DFT results

Compound, Space group, Case, Theory, Remark, Work function [eV]
WPd₄(001), I4/m, 9.6 Å film, MS1, -, 4.85
Ti₅TaRu₆(001), Immm, 19.5 Å film, r²SCAN+SOC, -, 4.51
B1 neodymium(III) nitride(110), -, 5.3 Å film, DFT-PBEsol, -, 2.03
CrRh₈, -, "(100)-oriented film, about 8 Å thick ({110} on the underlying cubic axes)", DFT-HSE06, -, 4.21
LaRh2SbAs, P4/nmm, "(100) surface, 4.4 Å film", MS1, -, 3.80
Ti₂NbCN₂(100), I4mm, 4.6 Å film, DFT-PBEsol, -, 3.65
HfMoN₂(010), Pnma, 7.5 Å film, rev-vdW-DF2, -, 4.07
Ag₂CrO₂, -, "(10-10)-oriented film, about 10 Å thick", DFT-r2SCAN, -, 4.57
NiAuZn₃(010), P2₁/m, 3.7 Å film, DFT-HSE06, -, 3.67
PtNiAl₂(110), Fm-3m, 10.5 Å film, DFT-HSE06, -, 4.85
MgIn₈, -, "(001)-oriented film, about 10 Å thick, with Al for the outermost In", DFT-HSE06, -, 4.09
MnIr₂Al₄(0001), R-3m, 6.7 Å film, DFT-PBEsol, -, 4.10
SrAu₂Al₂, -, "(100)-oriented film, about 9 Å thick (on the ordered crystal's own axes), with Ga for the outermost Al", DFT-r2SCAN, -, 3.79
Ba3In2Bi4, -, "(010) film, about 7 Å thick (on the ordered crystal's own axes), with Tl for the outermost In", WC, -, 3.38
Zr8Si, I4/mmm, "(001) surface, 8.4 Å film", DFT-r2SCAN, -, 3.66
Ti6RuFe, I4/mmm, "(100) surface, 6.3 Å film", DFT-r2SCAN, -, 4.19
PdAgSn₄(101), P4/mmm, 15.1 Å film, rev-vdW-DF2, -, 4.28
OsSbTe(110), P2₁/c, 8.9 Å film, DFT-PBEsol, -, 4.68
Pd5SnTe2, I4/mmm, "sheet, 2 layers", rev-vdW-DF2, -, 4.53
Sc₂N, -, "(001)-oriented film, about 7 Å thick, with Ga for the outermost Sc", DFT (LDA), -, 3.43
La2AgSi, P21/m, "(010) surface, 8.8 Å film", DFT-r2SCAN, -, 2.82
W2O3I4, C2/m, "sheet, 1 layer", rVV10, -, 4.87
Zr₂AgIn(110), P4/mmm, 6.6 Å film, HISS, -, 3.96
TaSn₃S₆Se₂, -, "neutral V_{S} defect (site 3 of 6) in a sheet, 36-atom cell", EV93, doubtful, 4.54